Computed values

HSE06 on r2SCAN geometries gives a Ga atom (bonded to 5 O at 1.86 to 2.08 Å) in amorphous Ga₂O₃ (a-Ga₂O₃) (undefected host, quenched structure no. 7) (remark: such values missed their lab check; a learned potential made the glass) a nuclear quadrupole coupling constant C_Q of ⁷¹Ga of -21.0 MHz. r2SCAN predicts that a Ga atom (bonded to 5 O; to 4 O without the defect; 2.80 Å from the defect) at an O vacancy holding two H (charge 0; as two H on metals; the missing O was bonded to 2 In and 2 Ga; nearest metals In at 1.9 Å, Ga at 2.1 Å, In at 2.1 Å, Ga at 2.9 Å and Ga at 3.4 Å) in amorphous In-Ga oxide (In:Ga = 2:1) (remark: such values missed their lab check; a learned potential made the glass; includes a lasting rearrangement of the glass) has a nuclear quadrupole coupling constant C_Q of ⁷¹Ga of 29.3 MHz and a ηQ of 0.29. r2SCAN predicts that a Ga atom (bonded to 4 O; 3.02 Å from the defect) at an O vacancy (charge 0; the missing O was bonded to 1 In and 2 Ga; nearest metals In at 1.8 Å, Ga at 1.8 Å, Ga at 3.0 Å, Ga at 3.1 Å and Ga at 3.5 Å) in amorphous In-Ga oxide (In:Ga = 1:5) (remark: such values missed their lab check; a learned potential made the glass) has a nuclear quadrupole coupling constant C_Q of ⁷¹Ga of 25.1 MHz and a ηQ of 0.40. HSE06 on r2SCAN geometries gives a Ga atom (bonded to 5 O; 3.92 Å from the defect) at an O vacancy (charge 0; the missing O was bonded to 1 In and 2 Ga; nearest metals Ga at 1.5 Å, In at 1.9 Å, Ga at 2.4 Å, Ga at 3.3 Å and Ga at 3.7 Å) in amorphous InGaZnO_x (In/Ga/Zn molar ratio 2/3/1) (remark: such values missed their lab check; a learned potential made the glass) a nuclear quadrupole coupling constant C_Q of ⁷¹Ga of -37.3 MHz.